DFT results

crystal & space group & method & formation energy with respect to competing phases [meV/atom] & cohesive energy [eV atom⁻¹] \\
\hline
Al$_{2}$Si$_{34}$C$_{35}$O & Pmm2 & DFT (r2SCAN) & 25 & 6.39 \\